First-principles data

amorphous indium gallium zinc oxide with an atomic ratio of In:Ga:Zn = 2:3:1, defect-free
functional: r2SCAN ΔSCF
remark: such values missed their lab check; a learned potential made the glass
shift of the mean BE(O 1s) − BE(In 3d) versus crystalline In2O3, maximum over 8 quenched samples: 0.29 eV
1-standard-deviation spread of the change in the mean oxygen 1s minus indium 3d binding energy difference over 8 quenched samples: 0.09 eV
change in mean BE difference (O 1s minus Zn 2p) relative to crystalline ZnO, 8-sample quench average: -0.27 eV
shift of the mean BE(O 1s) − BE(Zn 2p) versus crystalline ZnO, minimum over 8 quenched samples: -0.47 eV
shift of the mean BE(O 1s) − BE(Zn 2p) versus crystalline ZnO, maximum over 8 quenched samples: -0.10 eV
1-standard-deviation spread of the change in the mean oxygen 1s minus zinc 2p binding energy difference over 8 quenched samples: 0.13 eV

amorphous indium zinc oxide with an atomic In:Zn ratio of 2:1, defect-free, quenched sample 6
functional: LAK ΔSCF on r2SCAN geometries
remark: such values missed their lab check; a learned potential made the glass
Δ(ΔBE) vs. crystalline In2O3 (mean O 1s BE minus mean In 3d BE): -0.12 eV
Δ(ΔBE) vs. crystalline ZnO (mean O 1s BE minus mean Zn 2p BE): -0.48 eV